First-principles data

Compound  Symmetry  System  Functional  Work function [eV]
TiPtSi  No. 62  (010) facet, t$_{film}$ = 7.6 Å  HSEsol  4.70